gas-phase formation of NH2⁺ from Hf(NH2)⁺ by elimination of atomic Hf / ωB97M-V//ωB97X-D3(BJ) (remark: not checked against measurements; spin-contaminated; an atom's spin-orbit lowering may be too small) / dissociation energy at 0 K: 9.26 eV
the gas-phase dissociation TiCl3(acac)⁺ → TiCl2(acac)⁺ + Cl, acac: acetylacetonato / ωB97M-V//ωB97X-D3(BJ) (remark: not checked against measurements) / dissociation energy at 0 K: 0.89 eV
gas-phase fragmentation of the PtF anion to F⁻ and neutral Pt / ωB97M-V//ωB97X-D3(BJ) (remark: not checked against measurements; unsure, as CCSD(T) disagrees; a ground state's spin is unsure) / dissociation energy at 0 K: 2.32 eV
IrH2Cl2⁺ → IrHCl2⁺ + H (gas phase) / ωB97M-V//ωB97X-D3(BJ) (remark: not checked against measurements) / dissociation energy at 0 K: 3.02 eV
the gas-phase dissociation IrCp(C2H4)⁻ → Ir(C2H4) + Cp⁻ / ωB97M-V//ωB97X-D3(BJ) (remark: not checked against measurements) / dissociation energy at 0 K: 2.98 eV
gas-phase dissociation HfCl3(OtBu)⁺ → HfCl3 + OtBu⁺ (rearranged) / ωB97M-V//ωB97X-D3(BJ) (remark: not checked against measurements) / dissociation energy at 0 K: 1.42 eV
gas-phase dissociation Ni(MeCp)(OH)⁻ → Ni(MeCp)⁻ + OH / ωB97M-V//ωB97X-D3(BJ) (remark: not checked against measurements; the double hybrid and the other functionals disagree; a ground state's spin is unsure) / dissociation energy at 0 K: 4.41 eV
gas-phase fragmentation [IrH(CO)3]⁺ → [IrH(CO)2]⁺ + CO / ωB97M-V//ωB97X-D3(BJ) (remark: not checked against measurements) / dissociation energy at 0 K: 1.52 eV